DFT results

crystal, system, functional, remark, relative energy (polar Pca2_1 phase = 0) [meV per formula unit]
monoclinic (P21/c) HfO2 with Sc on 6.25% of the cation sites and H on 3.12% of the anion sites, "stress-free, one quasi-random Hf30Sc2O62H2 cell", r²SCAN+rVV10, not checked against measurements, -49.4